Crystal, System, Theory, Remark, Fermi contact term for ⁶⁹Ga [MHz], Anisotropic part (A∥ − a_iso)/2 of the ⁶⁹Ga hyperfine interaction [MHz]
gallium mononitride, "lithium-on-gallium substitution adjacent to a tin-on-gallium substitution, charge 0, spin 1/2, about C1 symmetry, nucleus: Ga with 4 N at 1.93 to 1.95 Å, 1.94 Å from the atom with the most spin", r2SCAN on HSE06 geometries, the isotropic part lacks core polarization; in a test radical the isotropic part was over 25% off the all-electron value, -102, -0.74
beta-gallium sesquioxide, "fluorine-on-oxygen substitution adjacent to a titanium-on-gallium substitution, charge +1, spin 1/2, on the O site with 3 Ga at a mean 1.91 Å and the Ga site with 6 O at a mean 2.00 Å, about C1 symmetry, nucleus: Ga with 4 O at 1.83 to 1.88 Å, 3.45 Å from the atom with the most spin", HSE06, "rough, as it's sensitive to the k-mesh; the isotropic part lacks core polarization", 18.8, 0.80